Computed values

Compound & Case & Functional & Remark & Quadrupole coupling C_Q of ¹⁷O [MHz] & Field-gradient asymmetry η \\
\hline
low-density a-InGaZnO₄ (ρ = 4.75 g/cm³) & O atom (bonded to 1 In, 1 Ga and 2 Zn; 3.20 Å from the defect) at an O vacancy (charge +2; the missing O was bonded to 3 In and 1 Ga; nearest metals In at 2.4 Å, In at 2.6 Å, Ga at 2.7 Å, In at 3.0 Å and Zn at 3.6 Å) & r2SCAN & such values missed their lab check; a learned potential made the glass; the structure isn't a minimum in HSE06; includes a lasting rearrangement of the glass & 2.46 & 0.65 \\